DFT results

crystal  space group  theory  direct absorption onset at α = 1 μm⁻¹ [eV]  theoretical absorption onset relative to the band gap [eV]  direct absorption onset at α = 10 μm⁻¹ [eV]  α at 589 nm (direct transitions only) [per μm]  limiting efficiency of a 0.5-micrometre-thick solar cell based on the direct absorption spectrum [%]
ordered Mg0.8Zn0.2O  C2/m  r²SCAN shifted to the HSE06 gap  5.81  0.41  6.23  0.00  0.0